Calculated properties

CsCl-type LaHg (Pm-3m) was studied in DFT-PBE, where its formation energy equals -0.51 eV/atom.

A sheet of WMoO6 (Amm2) (1 layer) was studied in rev-vdW-DF2, where its formation energy equals -2.11 eV/atom.

A 2D slab of KYF₂I₂ (R3m) (1 layer thick) was studied in DFT-r2SCAN (remark: doubtful: it includes the strain energy of another functional's geometry), where its formation energy equals -2.55 eV/atom.

CsCl-type LiAg was studied in DFT-PBE, where its formation energy equals -0.23 eV/atom.

WMoGeSi₃ (P4mm) was studied in DFT-PBE (remark: doubtful: it includes the strain energy of another functional's geometry), where its formation energy equals -0.30 eV/atom.

In the lab, InAs (cubic, F-43m) shows a formation enthalpy of -58 kJ/mol. Within DFT-r2SCAN, wurtzite InAs is found to have a formation energy of -0.39 eV/atom.

Within MACE-MPA-0 (machine-learned potential), CoIrSi₂ (Pmn2₁) (remark: doubtful: it relaxed to a cell whose proportions differ from the given one's by over 8%) is found to have a formation energy of -0.61 eV/atom.

Within MACE-MPA-0 (machine-learned potential), K₄ZnP₂ (R3̄m) is found to have a formation energy of -0.41 eV/atom.

VSiC₂ (P3m1) was studied in MACE-MPA-0 (machine-learned potential), where its formation energy equals -0.06 eV/atom.

Within PET-MAD-S 1.6 (machine-learned potential), TiTaRu2 (P4/mmm) is found to have a formation energy of -0.62 eV/atom.

In4SbAs3 (P-43m) was studied in DFT-PBEsol, where its formation energy equals -0.15 eV/atom.

Within PET-MAD-S 1.6 (machine-learned potential), IrPtCu2Al8 (P422) is found to have a formation energy of -0.46 eV/atom.

Within DFT-r2SCAN, Re₃N (P6̄m2) is found to have a formation energy of -0.10 eV/atom.

Within DFT-PBEsol, a 2D slab of Hf₃ZrSe₈ is found to have a formation energy of -1.31 eV/atom.

When ZnTe (F-43m) is measured, the formation enthalpy is -28.5 kcal/mol (298 K). Within DFT-PBE, zinc-blende ZnTe is found to have a formation energy of -0.47 eV/atom.

SiGeAs₂O (P2₁) was studied in DFT-PBE (remark: doubtful: it includes the strain energy of another functional's geometry), where its formation energy equals -0.51 eV/atom.

In the lab, MgGeO3 (phase not stated) shows a formation enthalpy of -1208.3 kJ/mol (298 K). MgGeO₃ (C2/m) was studied in DFT (LDA) (remark: doubtful: it includes the strain energy of another functional's geometry), where its formation energy equals -2.40 eV/atom.

Within DFT-PBE, Co₂TiSnO₆ (R3) (remark: doubtful: it includes the strain energy of another functional's geometry) is found to have a formation energy of -1.55 eV/atom.

A 2D slab of GeC (P6̄m2) (1 layer thick) was studied in PET-OMat-S (machine-learned potential) (remark: doubtful: it includes the strain energy of another functional's geometry), where its formation energy equals 0.78 eV/atom.

Within DFT-PBEsol, Ti₂CN (R3̄m) is found to have a formation energy of -1.46 eV/atom.

Within MACE-MPA-0 (machine-learned potential), Sn3SiC4 (P-43m) is found to have a formation energy of 0.50 eV/atom.

In₅AlP₆ (Pmm2) was studied in DFT-PBEsol, where its formation energy equals -0.26 eV/atom.

Mg₅Zn (P6̄2m) was studied in PET-OMat-S (machine-learned potential), where its formation energy equals -0.01 eV/atom.

Ba2PbHfO6 (Fm-3m) was studied in MACE-MPA-0 (machine-learned potential), where its formation energy equals -2.69 eV/atom.

Within DFT-PBEsol, Hf₂TaC₃ (I4/mmm) (remark: doubtful: it includes the strain energy of another functional's geometry) is found to have a formation energy of -0.93 eV/atom.

Within PET-OMAD-S (machine-learned potential), CaHfPt₂ (Amm2) is found to have a formation energy of -0.87 eV/atom.

Within AM05, YScAl₂O₆ (R3) is found to have a formation energy of -3.21 eV/atom.

ZrFe₆Si₆ (P6/mmm) was studied in DFT (LDA) (remark: not the ground state; doubtful: it includes the strain energy of another functional's geometry), where its formation energy equals -0.64 eV/atom.

Within DFT-PBE, MgAu₂PbSn₂ (R3m) (remark: doubtful: it includes the strain energy of another functional's geometry) is found to have a formation energy of -0.21 eV/atom.

Within SevenNet-l3i5 (machine-learned potential), BaSn (Cmcm) is found to have a formation energy of -0.73 eV/atom.

Within DFT-r2SCAN, Nb₂Mo₂Se₅S (Pm) is found to have a formation energy of -0.80 eV/atom.

Within WC, NbVB₄ (Immm) (remark: doubtful: it includes the strain energy of another functional's geometry) is found to have a formation energy of -0.78 eV/atom.